Computed values

Crystal  Space group  System  Theory  Remark  Result
amorphous indium gallium zinc oxide with an atomic ratio of In:Ga:Zn = 1:4:1  -  O atom (neighbours Ga at 1.81 Å (which has 4 O), Ga at 1.92 Å (5 O), Ga at 1.97 Å (5 O)), non-defective cell, melt-quench realization 8, spectrum broadened by 1 eV, photon energies calibrated using the experimental ZnO peak  r2SCAN with half a core hole  not checked against measurements; a learned potential made the glass  cross section at the 1st of 3 maxima in the O K-edge NEXAFS spectrum 1.66 Mb; cross section at the 2nd of 3 maxima in the O K-edge NEXAFS 0.68 Mb; σ$_{peak}$ (O K-edge XAS, peak 3 of 3) 0.51 Mb
Cu(111)/bcc Ta(110) CSL heterointerface containing Nb  -  one impurity atom per 0.78 nm², near-coincidence match of 14:10 surface cells, in-plane rotation 10.2°, misfit accommodated by straining the tantalum 3.1% and -2.7%  DFT-PBEsol  not checked against measurements; an idealized interface, with no sites tried inside the Ta  solute binding energy at the most stable site relative to a substitutional site in bulk Cu, negative if bound -0.78 eV
adatom of N on free-standing monolayer ZrNCl (β)  -  -  r2SCAN+rVV10  the same atoms are lower as another defect; such values missed their lab check  (+/0) charge transition level above the VBM -0.17 eV; (+/0) charge transition level below the CBM 2.36 eV; vacuum-aligned ε(+1/0) -7.12 eV
wurtzite GaN  -  Mg substitutional on Ga paired with a Ca substitutional on Ga (Mg$_{Ga}$–Ca$_{Ga}$), charge 0, spin 1, about C1 symmetry, nucleus: Ga with 4 N at 1.92 to 1.96 Å, 4.02 Å from the atom with the most spin  DD-PBE0 on HSE06 geometries  -  C$_{Q}$(⁶⁹Ga) 19.5 MHz; spin density integrated over the atom's Voronoi cell -0.007 electrons
gaseous BMe3(OH2)  -  name: aquatrimethylboron  G0W0@ωB97X-D3(BJ)//ωB97X-D3(BJ)  -  E$_{B}$ of occupied level 7 (numbered from the HOMO, degenerate levels grouped) 15.2 eV; E$_{B}$ of occupied level 8 (numbered from the HOMO, degenerate levels grouped) 16.8 eV; E$_{B}$ of occupied level 9 (numbered from the HOMO, degenerate levels grouped) 20.0 eV
amorphous indium gallium zinc oxide with an atomic ratio of In:Ga:Zn = 2:1:3  -  O atom (of those within 4 Å) whose 1s level changes most at an O vacancy holding one H (charge +1)  LAK ΔSCF on r2SCAN geometries  not checked against measurements; a learned potential made the glass; some sites include a lasting rearrangement of the glass  1-sigma scatter of the oxygen 1s core-electron binding energy shift (ΔCEBE) across 21 sites 0.39 eV
transition state of the gas-phase protolysis SiH(N(CH3)2)(NH2)2 + NH3 → Si(N(CH3)2)(NH2)3 + H2  -  on the singlet potential energy surface  ωB97X-D3(BJ)  -  imaginary frequency magnitude 1293 cm-1; Si–H distance for the extra bond between the two reactants 1.93 angstrom; Mayer bond order of the extra silicon–hydrogen bond connecting the two reactant fragments 0.18; net Hirshfeld charge on the first reactant moiety -0.17 e
a-SnO$_{2}$  -  one H2 molecule, at one cell's bottleneck, in a ring of 4 Sn and 4 O atoms, centred 1.57 Å from the nearest atom of the undisturbed glass, closest contact H to O 1.82 Å, at the transition state  r2SCAN+rVV10  a learned potential made the glass; bonds of the glass change; for the intact gas, which may also react with the glass  harmonic vibrational frequency of the guest's highest mode with the glass atoms frozen 4250 cm-1; 2nd highest harmonic normal-mode frequency of the gas species with the glass network fixed 1190 cm-1; 3rd highest harmonic eigenfrequency of the guest with the glass immobilised 780 cm-1; harmonic vibrational frequency of the guest's 4th highest mode with the glass atoms frozen 740 cm-1; harmonic vibrational frequency of the guest's 5th highest mode with the glass atoms frozen 440 cm-1
zincblende GaAs  F-43m, cubic  Ti substitutional on Ga (Ti$_{Ga}$), q = -1, S = 2/2, without phonon–carrier scattering, n$_{def}$ = 1×10²⁰ cm⁻³  HSE06 (partly with r2SCAN force constants) + T-matrix and Boltzmann transport  the same calculation in r2SCAN missed its lab check on dopants that give free carriers; leaves out scattering by the defect's spin or reorientation; from a small supercell, whose images affect the defect strongly  average defect scattering rate of 0.5 THz phonons from mass contrast alone 0.0010 ns⁻¹; average defect scattering rate of 1 THz phonons from mass contrast alone 0.019 ns⁻¹; average defect scattering rate of 1.5 THz phonons from mass contrast alone 0.13 ns⁻¹; average defect scattering rate of 2 THz phonons from mass contrast alone 0.94 ns⁻¹; average defect scattering rate of 3 THz phonons from mass contrast alone 5.6 ns⁻¹; average defect scattering rate of 4 THz phonons from mass contrast alone 0.87 ns⁻¹
reaction Mo(NH3)Cp2* → MoCp2* + NH3* on Mo/N-terminated β-Mo2N(001)  -  -  r2SCAN+rVV10//rev-vdW-DF2  the same calculation in rev-vdW-DF2 missed its lab check; an adsorbate's ring lies on the surface, and has nearly left its metal; the barrier may be far too high, as the path may not begin at the reactant's lowest pose  forward activation barrier from the adsorbed reactant 0.63 eV
A-type La$_{2}$O$_{3}$  -  H in an interstitial position paired with a Sr substitutional on La (H$_{i}$–Sr$_{La}$), charge-state-specific ground-state geometry  DFT (r2SCAN)  not checked against measurements  relaxation volume in charge state 0 5.2 Å³; slope of the defect formation energy versus biaxial strain in the (001) plane (tensile positive) for charge state 0 -97 meV/%; strain derivative of the defect formation energy for uniaxial stress along [100] (tensile strain positive), charge state 0, minimum over defect orientations -47 meV/%; strain derivative of the defect formation energy for uniaxial stress along [100] (tensile strain positive), charge state 0, maximum over defect orientations 0 meV/%
amorphous HfSiO4  -  reaction Si-O + NH3 → Si-NH2 + H-O of one molecule with one Si-O bond, at one 1.59 Å bond picked for a low transition state, with the attacked Si bonded to 4 O, and the leaving O to 1 Si and 1 Hf at an angle of 117° to the bond  transition-state theory on r2SCAN+rVV10  not checked against measurements; a learned potential made the glass; other bonds change too; the search is unsure in glasses with a metal; the attacked bond doesn't fully break; no tunnelling or back reaction  log10 of the number of reactions per bond per second at 400 °C when equilibrated with the gas at 1 bar 0.5; log10 of the number of reactions per bond per second at 900 °C when equilibrated with the gas at 1 bar 5.0
pristine Mo(110) slab  -  band of the antisymmetric W-Cl stretch of Cl bonded to Mo and W (one mode per cell) at the reacting site after the step WCl5 → WCl4* + Cl*, in-plane cell area of 1.1 nm²  rev-vdW-DF2  not checked against measurements; the product may have lower forms  IR intensity per cell with the field normal to the surface 0.0 km/mol
beta-Ga$_{2}$O$_{3}$  C2/m, monoclinic  vacancy on the O sublattice paired with a Sn substitutional on Ga (V$_{O}$–Sn$_{Ga}$), on a 6-coordinated Ga (⟨Ga–O⟩ = 2.00 Å) and a 4-coordinated O (⟨O–Ga⟩ = 2.01 Å), M = 1 μB (q = +2) and 0 μB (q = +1), metastable structure at q = +2, +1  hybrid DFT (HSE06)  one charge is never the lowest (negative U); the pair isn't bound at some charges; such barriers missed their lab check, and real ones can be far lower  activation barrier for capture of an electron at charge +2, Marcus model 0.05 eV
the aqueous cleavage of the Hf-O bond of Hf(OH)3-OY(OH)2(H2O) (a cluster model of doped or mixed HfO2) by HF with H3O⁺  -  3 further explicit waters, etchant at 1 mol/L, its parts already together, a path on which the metal first binds the new group  ωB97M-V/SMD//B3LYP-D4  this method missed its lab check; includes the metal's uptake of water; the metal may hold too few waters; forms with a further bridge, which can be much lower, were left out  G(reactant complex) − G(separated reactants) at 25 °C -218.3 kJ/mol; relative Gibbs energy of TS1 (Hf-F formation, 25 °C, separated reactants taken as zero) -181.0 kJ/mol; ΔG$_{PC}$ relative to isolated reactants (T = 25 °C) -218.3 kJ/mol
16-formula-unit anatase TiO$_{2}$ cell containing 1 In_Ti and 1 Cl_O  -  lowest-energy configuration found, zero stress  DFT (LDA)  the same calculation in r2SCAN+rVV10 missed its lab check; the rutile cell can't hold a distortion that may lower it; these methods wrongly put other TiO2 phases below rutile  total energy with respect to the rutile phase 10.2 meV per formula unit